With DD-PBE0, we obtain for O interstitial in amorphous InGaZnO$_{4}$ (at a site where it rests at charge 0 as a peroxide ion, with O bonded to Ga at 1.86 Å, and O bonded to Zn at 2.01 Å, In at 2.15 Å) (remark: a learned potential made the glass; not checked against measurements, and a related check on crystals missed; a single hole may be bound too weakly; one site in one model) a (0/1-) CTL below the CBM of 0.89 eV, a (1-/2-) CTL below the CBM of 1.78 eV, an acceptor ionization energy (0/1-) of 2.62 eV and a (1-/2-) CTL above the VBM of 1.73 eV.